Simulation summary

Calculations on Sb1 Si1 Te3 (R-3) (temperature: 600, bands: hse06, carriers: electrons, doping: 19) with perturbation theory (r²SCAN) yield an electronic permittivity, as AMSET was given it of 15.7.

With r2SCAN, we obtain for Ni1 Pt1 S2(111) (Pmna) (spin-unpolarized) an ionization energy of 5.42 eV.